Computed values

## the reaction CH2CHCH* → CH2CHC* + H* on Co/Si-terminated CoSi(100)
rev-vdW-DF2 results
remark: not checked against measurements
energy of reaction with all species adsorbed separately: 0.43 eV

## MgO (magnesium monoxide) in Fm-3m, C dopant on an O site (CO), charge +3, spin 1/2, about Cs symmetry, nucleus: Mg with 6 O at 1.99 to 2.15 Å and 1 C at 2.40 Å, 2.4 Å from the atom with the most spin
HSE06 results
remark: this charge is never the stable one; the isotropic part lacks core polarization
²⁵Mg isotropic hyperfine coupling constant: -1.13 MHz
magnesium-25 anisotropic HFCC b defined by A∥ = a_iso + 2b: -0.24 MHz

## r-TiO2 (rutile phase), (111) film clamped to the lattice of MoO2, space group C2/c, the ideal rutile cell's axes a ≤ b, single domain at 0 K and fixed strain
LDA results
remark: the same calculation in r2SCAN+rVV10 missed its lab check; undoped rutile TiO2 comes out much too soft
orientationally averaged static dielectric constant: 92.0
static dielectric constant ε_s normal to the film plane: 102
static dielectric constant along a: 65.1
static permittivity in the b direction: 65.1
c-axis static dielectric constant: 146

## a shorted capacitor of polar (Pca21) Hf0.5Zr0.5O2 (001) between W(110) electrodes, 8 cation planes thick, ordered alloy, bcc W strained to fit the film, abrupt single-domain model, polarization counted from cubic fluorite, with 1/2 O removed for each outermost cation at its top interface, polarized away from the top interface
TASK on r2SCAN+rVV10 geometries results
remark: not checked against measurements
out-of-plane electric field in the film (negative when opposite to the polarization): 2.0 MV/cm

## Rh (elemental rhodium) in Fm-3m, S interstitial defect (S_i), energetically favored site, sulfur surrounded by 6 Rh, supplied by H2S decomposition giving off H2
PBEsol on rescaled r2SCAN geometries results
remark: not checked against measurements
solution energy without ZPE correction: 2.16 eV
solution energy including r2SCAN zero-point energy: 2.11 eV

## HfBr4 on a Si(100)-(2×1) slab whose dimer atoms each carry one H, not dissociated, surface concentration 0.85E14 cm-2
ωB97M-V//r2SCAN+rVV10 results
remark: not checked against measurements
E_ads (negative for stable adsorption): -0.60 eV

## H-terminated GaP(001)-(2×2), reaction In(CH3)3(g) + H* → In(CH3)2* + CH4(g) (exchange with a surface group; the molecule's C atom bonds to the surface group's H atom, and the rest of the molecule stays on the surface) at a surface P atom, one hydrogen bonded to each dimer, in-plane cell area 1.18 nm²
HSE06-D3(BJ)//r2SCAN+rVV10 results
remark: not checked against measurements
adsorption energy prior to reaction, negative for binding: -1.14 eV
E_rxn (separated products vs. separated reactants): -1.78 eV
energy change from separated reactants to products still adsorbed on the surface: -2.02 eV
energy required to desorb the gaseous product: 0.24 eV

## single Ru adatom on 1 ML pseudomorphic Ru/Ir(111)
RPBE results
remark: the same calculation in r2SCAN+rVV10 missed its lab check on metal adatoms; the added element's arrangement is assumed
ΔE_ads from the free atom (negative = exothermic): -5.158 eV

## bare Ru(0001) surface relative to amorphous HfO2 with 6.7 OH nm⁻², initial uptake of tricarbonyl(1,3-cyclohexadiene)ruthenium with no inhibitor, P_prec = 10 Pa
transition-state theory on rev-vdW-DF2//r2SCAN+rVV10 (no better than guessing on published processes) results
remark: this method missed its lab check on sticking probabilities; first steps on ideal surfaces, not a film's selectivity; one patch of a glass that a learned potential made; this approach missed its lab check on selectivity; uptake on Ru(0001) may be too high
log10 uptake rate on Ru(0001) minus log10 uptake rate on HfO2 at 150 °C: 13.3
log10 uptake rate on Ru(0001) minus log10 uptake rate on HfO2 at 250 °C: 11.7
log10 uptake rate on Ru(0001) minus log10 uptake rate on HfO2 at 350 °C: 10.6

## gaseous TeO(OH)⁻, anion of: hydroxooxotellurium
ωB97M-V//ωB97X-D3(BJ) results
2S+1 (ground state): 1

## monoclinic hafnium(IV) oxide, F dopant on an O site (FO), charge 0, spin 1/2, on the O site with 3 Hf at a mean 2.08 Å, about C1 symmetry, nucleus: Hf with 7 O at 2.06 to 2.28 Å, 3.27 Å from the atom with the most spin
HSE06 results
remark: hardly checked against measurements for such a metal; the orbital term is left out, and may be large; the isotropic part lacks core polarization
hafnium-177 hyperfine interaction tensor eigenvalue closest to zero: -1.89 MHz
¹⁷⁷Hf principal hyperfine coupling constant (middle by magnitude): -7.80 MHz
principal component of A(¹⁷⁷Hf) with the largest absolute value: -9.97 MHz

## methylated amorphous SiO2 with 2.8 × 10¹⁴ Si-CH3/cm² and 1.4 × 10¹⁴ OH/cm² (SiOCH model), MoOCl4 adsorbed, supercell area 1.45 nm², p_gas = 10 Pa
transition-state theory on ωB97M-V//r2SCAN+rVV10 results
remark: not checked against measurements; one patch of a glass that a learned potential made; the slab may have a lower form
log10 of the equilibrium fractional coverage by the intact molecule at 250 °C, ignoring reactions: -6.1